ordered Sn0.75Ge0.25 [I-42d] by GFN1-xTB (tight binding) => ΔE_mix vs. I41/amd Sn and I41/amd Ge -292.6 meV atom⁻¹